Simulation summary

rev-vdW-DF2 gives an ordered monolayer of the amine C18H39N (R-NH2 → RNH2*, R = octadecyl) on bare Cu(111) (4.55 molecules per nm², 1 per cell) (remark: this kind of calculation missed its lab check; such changes were mostly too negative) an overlayer-induced change in work function ΔW of -2.80 eV.

r²SCAN+rVV10 on rev-vdW-DF2 geometries gives an ordered monolayer of the amine C4H11N (R-NH2 → RNH2*, R = butyl) on bare α-Al2O3(0001) (3.41 molecules per nm², 2 per cell) (remark: this kind of calculation missed its lab check; such changes were mostly too negative) a ΔΦ (vacuum level shift, no band bending) of -2.25 eV.

BEEF-vdW on rev-vdW-DF2 geometries predicts that an ordered monolayer of the alcohol C12H26O (R-OH → RO* + ½ H2, R = dodecyl) on bare Mo(110) substrate (grafting density 4.09 molecules/nm², 2 per simulation cell) (remark: this kind of calculation missed its lab check; such changes were mostly too negative) has an overlayer-induced change in work function ΔW of -1.88 eV.